DFT results

| Compound | Case | Theory | Remark | Energy relative to AbC AbA stacking [meV per unit cell] | Interlayer spacing d (between the facing atomic planes) [Å] | Electrostatic potential difference (vacuum above minus vacuum below) [mV] |
|---|---|---|---|---|---|---|
| parallel bilayer of H-WTe2 on ZrS2 with its upper layer shifted 7/12 of the cell's long diagonal from AbC CaC stacking | sites lettered from the bottom, anions in capitals, strained to a common lattice, AbC AbA is at 1/3 | r²SCAN+rVV10 | not checked against measurements; rough, as the gap is nearly or fully closed | 17.28 | 3.360 | 445.2 |